{"formula": "aqueous cleavage of the Hf-N bond of Hf(NH2)3-NHHf(NH2)3 (a cluster model of a nitrogen-rich nitride of Hf) by F⁻", "case": "1 M etchant, 3 more waters treated explicitly, bond from the metal to the incoming group forms first", "xc": "ωB97M-V/SMD//B3LYP-D4", "remark": "this method missed its lab check; the change with temperature is unreliable; another path, with a much lower barrier, may be taken instead; the metal has fewer neighbors than in many solids, so may react far more easily than its film; the metal may hold too few waters; ωB97M-V's barriers on metals are below measured ones; forms with a further bridge, which can be much lower, were left out", "Gibbs free energy barrier at 80 °C (largest rise from the reactants or any preceding minimum) [kJ mol⁻¹]": 56.5, "log10 of the Eyring rate constant per bond (s⁻¹) at 80 °C and 1 M etchant": 4.5}
{"formula": "OH⁻-induced Si–C bond scission in Si(OH)3–CH3 (low-k OSG cluster model) in aqueous solution", "case": "1 explicit waters beyond the reactants, c(etchant) = 1 mol/L, associative", "xc": "ωB97M-V/SMD//B3LYP-D4", "remark": "this method missed its lab check; the change with temperature is unreliable; B3LYP-D4 and ωB97M-V disagree, so the saddle may be misplaced; with so few waters the barrier may be far off", "Gibbs free energy barrier at 80 °C (largest rise from the reactants or any preceding minimum) [kJ mol⁻¹]": 109.3, "log10 of the Eyring rate constant per bond (s⁻¹) at 80 °C and 1 M etchant": -3.3}
{"formula": "the aqueous cleavage of the In-P bond of In(OH)2(H2O)-PH2 (a cluster model of InP) by HF", "case": "1 further explicit water, etchant at 1 mol/L, a path on which the metal first binds the new group", "xc": "ωB97M-V/SMD//B3LYP-D4", "remark": "this method missed its lab check; the change with temperature is unreliable; the metal has fewer neighbors than in many solids, so may react far more easily than its film; the metal may hold too few waters; ωB97M-V's barriers on metals are below measured ones", "Gibbs energy of activation at 80 °C taken as the largest increase from the reactants or any preceding minimum on or off the reaction path [kJ mol⁻¹]": 95.5, "log10 of the Eyring rate constant per bond (s⁻¹) at 80 °C and 1 M etchant": -1.3}
{"formula": "aqueous cleavage of the Si-H bond of Si(OSiH3)2(SiH3)-H (a cluster model of silicon's native oxide) by HF with H3O⁺", "case": "associative route in 1 M pre-associated etchant with 3 extra explicit solvent waters", "xc": "ωB97M-V/SMD//B3LYP-D4", "remark": "this method missed its lab check; the change with temperature is unreliable", "Gibbs free energy barrier at 80 °C (largest rise from the reactants or any preceding minimum) [kJ mol⁻¹]": 94.5, "log10 of the pseudo-first-order Eyring rate constant per bond in s⁻¹ at 80 °C and 1 mol/L preassociated etchant": -1.1}
{"formula": "water attack on Si(SiH3)3-H (a cluster analogue of silicon) with Si–H bond rupture in aqueous media", "case": "no extra explicit H2O, [etchant] = 1 M, direct route, no adduct", "xc": "ωB97M-V/SMD//B3LYP-D4", "remark": "this method missed its lab check; the change with temperature is unreliable", "Gibbs free energy barrier at 80 °C (largest rise from the reactants or any preceding minimum) [kJ mol⁻¹]": 194.6, "log10 of the Eyring rate constant per bond (s⁻¹) in pure water at 80 °C": -15.9, "Gibbs free energy barrier at 160 °C (largest rise from the reactants or any preceding minimum) [kJ mol⁻¹]": 201.8, "log10 of the Eyring rate constant per bond (s⁻¹) in pure water at 160 °C": -11.4}
{"formula": "reaction of the F⁻ anion with Ti(OH)3–OTi(OH)3 (model compound for TiO2) that cleaves the Ti–O linkage in water", "case": "1 M etchant, 2 more waters treated explicitly, bond from the metal to the incoming group forms first", "xc": "ωB97M-V/SMD//B3LYP-D4", "remark": "this method missed its lab check; the change with temperature is unreliable; the metal has fewer neighbors than in many solids, so may react far more easily than its film; the metal may hold too few waters; ωB97M-V's barriers on metals are below measured ones; forms with a further bridge, which can be much lower, were left out", "Gibbs free energy barrier at 80 °C (largest rise from the reactants or any preceding minimum) [kJ mol⁻¹]": 41.9, "log10 of the Eyring rate constant per bond (s⁻¹) at 80 °C and 1 M etchant": 6.7}
{"formula": "the aqueous cleavage of the Ga-N bond of GaCl2(H2O)-NHGa(OH)2(H2O) (a cluster model of GaN) by acid hydrolysis with H3O⁺", "case": "3 further explicit waters, etchant at 1 mol/L, hydrolysis", "xc": "ωB97M-V/SMD//B3LYP-D4", "remark": "this method missed its lab check; the change with temperature is unreliable; the metal has fewer neighbors than in many solids, so may react far more easily than its film; the metal may hold too few waters; ωB97M-V's barriers on metals are below measured ones; forms with a further bridge, which can be much lower, were left out", "Gibbs free energy barrier at 80 °C (largest rise from the reactants or any preceding minimum) [kJ mol⁻¹]": 71.7, "log10 of the Eyring rate constant per bond (s⁻¹) at 80 °C and 1 M etchant": 2.3, "Gibbs free energy barrier at 160 °C (largest rise from the reactants or any preceding minimum) [kJ mol⁻¹]": 87.8, "log10 of the Eyring rate constant per bond (s⁻¹) at 160 °C and 1 M etchant": 2.4}
{"formula": "Ge–Si bond cleavage in GeH(SiH3)(OH)-SiH3 (SiGe cluster model) by OH⁻ and N(CH3)4⁺ in aqueous solution", "case": "3 extra explicit H2O, [preassociated etchant] = 1 M, direct route, no adduct", "xc": "ωB97M-V/SMD//B3LYP-D4", "remark": "this method missed its lab check; the change with temperature is unreliable; ωB97M-V's barriers for Ge and SiGe are far above those from measured etch rates", "Gibbs free energy barrier at 80 °C (largest rise from the reactants or any preceding minimum) [kJ mol⁻¹]": 90.9, "log10 of the pseudo-first-order Eyring rate constant per bond in s⁻¹ at 80 °C and 1 mol/L preassociated etchant": -0.6}
{"formula": "Si–H bond cleavage by water, assisted by aqueous NH3, in Si(SiH3)2(OH)-H (a cluster model of Si)", "case": "associative pathway, 3 additional explicit waters, etchant concentration 1 mol/L", "xc": "ωB97M-V/SMD//B3LYP-D4", "remark": "this method missed its lab check; the change with temperature is unreliable; rough, as its top isn't a saddle", "Gibbs free energy barrier at 80 °C (largest rise from the reactants or any preceding minimum) [kJ mol⁻¹]": 83.6, "log10 of the Eyring rate constant per bond (s⁻¹) at 80 °C and 1 M etchant": 0.5}
{"formula": "the aqueous cleavage of the Si-N bond of Si(NH2)2(OH)-NHSiH3 (a cluster model of silicon nitride) by HF2⁻", "case": "4 further explicit waters, etchant at 1 mol/L, associative path", "xc": "ωB97M-V/SMD//B3LYP-D4", "remark": "this method missed its lab check; the change with temperature is unreliable; probably overstates the barrier, as another protonated group would leave first; ωB97M-V's Si-N barriers are far below those from measured etch rates", "Gibbs free energy barrier at 80 °C (largest rise from the reactants or any preceding minimum) [kJ mol⁻¹]": 74.1, "log10 of the Eyring rate constant per bond (s⁻¹) at 80 °C and 1 M etchant": 1.9}
{"formula": "aqueous Si–N bond cleavage in SiF3-NHSi(OH)3 (Si3N4 cluster model) by H2O with the assistance of H3PO4", "case": "associative pathway, 3 additional explicit waters, etchant concentration 1 mol/L", "xc": "ωB97M-V/SMD//B3LYP-D4", "remark": "this method missed its lab check; the change with temperature is unreliable; ωB97M-V's Si-N barriers are far below those from measured etch rates", "Gibbs free energy barrier at 80 °C (largest rise from the reactants or any preceding minimum) [kJ mol⁻¹]": 63.7, "log10 of the Eyring rate constant per bond (s⁻¹) at 80 °C and 1 M etchant": 3.4, "Gibbs free energy barrier at 160 °C (largest rise from the reactants or any preceding minimum) [kJ mol⁻¹]": 64.9, "log10 of the Eyring rate constant per bond (s⁻¹) at 160 °C and 1 M etchant": 5.1}
{"formula": "aqueous-phase peracetic acid oxidation of the Ge-Si bond in a Ge(OH)F2-SiH3 cluster representing SiGe", "case": "multistep oxidation in 1 M etchant with 3 extra explicit solvent waters", "xc": "ωB97M-V/SMD//B3LYP-D4", "remark": "this method missed its lab check; the change with temperature is unreliable; B3LYP-D4 and ωB97M-V disagree, so the saddle may be misplaced; ωB97M-V's barriers for Ge and SiGe are far above those from measured etch rates", "Gibbs energy of activation at 80 °C taken as the largest increase from the reactants or any preceding minimum on or off the reaction path [kJ mol⁻¹]": 68.6, "log10 of the Eyring rate constant per bond (s⁻¹) at 80 °C and 1 M etchant": 2.7}
{"formula": "H3PO4-assisted hydrolysis of the Ge–Ge bond in the germanium cluster model GeH2(OH)-GeH3 in aqueous solution", "case": "3 extra explicit H2O, [etchant] = 1 M, direct route, no adduct", "xc": "ωB97M-V/SMD//B3LYP-D4", "remark": "this method missed its lab check; the change with temperature is unreliable; ωB97M-V's barriers for Ge and SiGe are far above those from measured etch rates", "Gibbs free energy barrier at 80 °C (largest rise from the reactants or any preceding minimum) [kJ mol⁻¹]": 165.2, "log10 of the Eyring rate constant per bond (s⁻¹) at 80 °C and 1 M etchant": -11.6, "Gibbs free energy barrier at 160 °C (largest rise from the reactants or any preceding minimum) [kJ mol⁻¹]": 180.9, "log10 of the Eyring rate constant per bond (s⁻¹) at 160 °C and 1 M etchant": -8.9}
{"formula": "HF2⁻-induced splitting of Ge(OH)3-OGe(OH)3 (GeO2 model cluster) at its Ge–O bond under aqueous conditions", "case": "no further explicit waters, etchant at 1 mol/L, associative path", "xc": "ωB97M-V/SMD//B3LYP-D4", "remark": "this method missed its lab check; the change with temperature is unreliable; the vibrations don't confirm a saddle; with so few waters the barrier may be far off", "Gibbs free energy barrier at 80 °C (largest rise from the reactants or any preceding minimum) [kJ mol⁻¹]": 33.0, "log10 of the Eyring rate constant per bond (s⁻¹) at 80 °C and 1 M etchant": 8.0}
{"formula": "the aqueous cleavage of the Si-O bond of Si(OH)3-OB(OH)3⁻ (a cluster model of borosilicate glass) by H2F3⁻", "case": "3 further explicit waters, etchant at 1 mol/L, associative path", "xc": "ωB97M-V/SMD//B3LYP-D4", "remark": "this method missed its lab check; the change with temperature is unreliable; continuum solvation is poor at so high a charge", "Gibbs free energy barrier at 80 °C (largest rise from the reactants or any preceding minimum) [kJ mol⁻¹]": 51.4, "log10 of the Eyring rate constant per bond (s⁻¹) at 80 °C and 1 M etchant": 5.3}
{"formula": "H2O, assisted by H3PO4, cleaving the Si-Si bond of SiHF-Si in water on an edge of a ten-atom silicon cluster capped with H modelling a (100) surface", "case": "associative pathway, 3 additional explicit waters, etchant concentration 1 mol/L", "xc": "ωB97M-V/SMD//B3LYP-D4", "remark": "this method missed its lab check; the change with temperature is unreliable", "Gibbs free energy barrier at 80 °C (largest rise from the reactants or any preceding minimum) [kJ mol⁻¹]": 102.8, "log10 of the Eyring rate constant per bond (s⁻¹) at 80 °C and 1 M etchant": -2.3, "Gibbs free energy barrier at 160 °C (largest rise from the reactants or any preceding minimum) [kJ mol⁻¹]": 120.7, "log10 of the Eyring rate constant per bond (s⁻¹) at 160 °C and 1 M etchant": -1.6}
{"formula": "H2O2-mediated Y–O bond scission in the Y2O3 model cluster Y(OH)2(H2O)-OY(OH)2(H2O) in water without cleavage of the etchant's O–O bond", "case": "1 M etchant, 3 more waters treated explicitly, bond from the metal to the incoming group forms first", "xc": "ωB97M-V/SMD//B3LYP-D4", "remark": "this method missed its lab check; the change with temperature is unreliable; the metal has fewer neighbors than in many solids, so may react far more easily than its film; the metal may hold too few waters; ωB97M-V's barriers on metals are below measured ones; forms with a further bridge, which can be much lower, were left out", "Gibbs energy of activation at 80 °C taken as the largest increase from the reactants or any preceding minimum on or off the reaction path [kJ mol⁻¹]": 50.7, "log10 of the Eyring rate constant per bond (s⁻¹) at 80 °C and 1 M etchant": 5.4}
{"formula": "the aqueous cleavage of the In-P bond of In(OH)2(H2O)-PH2 (a cluster model of InP) by OH⁻", "case": "3 further explicit waters, etchant at 1 mol/L, hydrolysis", "xc": "ωB97M-V/SMD//B3LYP-D4", "remark": "this method missed its lab check; the change with temperature is unreliable; the metal has fewer neighbors than in many solids, so may react far more easily than its film; the metal may hold too few waters; ωB97M-V's barriers on metals are below measured ones", "Gibbs free energy barrier at 80 °C (largest rise from the reactants or any preceding minimum) [kJ mol⁻¹]": 103.8, "log10 of the Eyring rate constant per bond (s⁻¹) at 80 °C and 1 M etchant": -2.5}
{"formula": "cleavage of the Si–O bond in Si(OH)2F-OH by HF in combination with H3PO4, in aqueous solution", "case": "associative route in 1 M pre-associated etchant with 3 extra explicit solvent waters", "xc": "ωB97M-V/SMD//B3LYP-D4", "remark": "this method missed its lab check; the change with temperature is unreliable", "Gibbs free energy barrier at 80 °C (largest rise from the reactants or any preceding minimum) [kJ mol⁻¹]": 55.8, "log10 of the pseudo-first-order Eyring rate constant per bond in s⁻¹ at 80 °C and 1 mol/L preassociated etchant": 4.6, "Gibbs free energy barrier at 160 °C (largest rise from the reactants or any preceding minimum) [kJ mol⁻¹]": 73.2, "log10 of the pseudo-first-order Eyring rate constant per bond in s⁻¹ at 160 °C and 1 mol/L preassociated etchant": 4.1}
{"formula": "hydrolytic cleavage of the Si-O bond in aqueous Si(CH3)(OH)2-OSiH3 (a cluster representing a low-k OSG dielectric)", "case": "6 additional explicit water molecules, pure water, associative mechanism", "xc": "ωB97M-V/SMD//B3LYP-D4", "remark": "this method missed its lab check; the change with temperature is unreliable", "Gibbs free energy barrier at 80 °C (largest rise from the reactants or any preceding minimum) [kJ mol⁻¹]": 115.6, "log10 of the Eyring rate constant per bond (s⁻¹) in pure water at 80 °C": -4.2, "Gibbs free energy barrier at 160 °C (largest rise from the reactants or any preceding minimum) [kJ mol⁻¹]": 133.2, "log10 of the Eyring rate constant per bond (s⁻¹) in pure water at 160 °C": -3.1}
{"formula": "cleavage of the In–O bond by HCl in water for the InCl2(H2O)-OIn(OH)2(H2O) cluster model of In2O3", "case": "3 additional explicit water molecules, 1 M preassociated etchant, incoming ligand binds to the metal first", "xc": "ωB97M-V/SMD//B3LYP-D4", "remark": "this method missed its lab check; the change with temperature is unreliable; the metal has fewer neighbors than in many solids, so may react far more easily than its film; the metal may hold too few waters; ωB97M-V's barriers on metals are below measured ones; forms with a further bridge, which can be much lower, were left out", "Gibbs free energy barrier at 80 °C (largest rise from the reactants or any preceding minimum) [kJ mol⁻¹]": 42.7, "log10 of the pseudo-first-order Eyring rate constant per bond in s⁻¹ at 80 °C and 1 mol/L preassociated etchant": 6.6}
{"formula": "oxidation of the Si-Si bond in the silicon cluster model Si(OH)3-SiH2SiH3 by H2O2 in aqueous solution", "case": "multistep oxidation in 1 M etchant with 3 extra explicit solvent waters", "xc": "ωB97M-V/SMD//B3LYP-D4", "remark": "this method missed its lab check; the change with temperature is unreliable", "Gibbs free energy barrier at 80 °C (largest rise from the reactants or any preceding minimum) [kJ mol⁻¹]": 119.3, "log10 of the Eyring rate constant per bond (s⁻¹) at 80 °C and 1 M etchant": -4.8}
{"formula": "aqueous peracetic acid oxidizing the Si-Si bond of the SiGe model cluster Si(OH)3-Si(SiH3)(GeH3)2", "case": "multistep oxidation in 1 M etchant with 3 extra explicit solvent waters", "xc": "ωB97M-V/SMD//B3LYP-D4", "remark": "this method missed its lab check; the change with temperature is unreliable", "Gibbs free energy barrier at 80 °C (largest rise from the reactants or any preceding minimum) [kJ mol⁻¹]": 82.6, "log10 of the Eyring rate constant per bond (s⁻¹) at 80 °C and 1 M etchant": 0.6}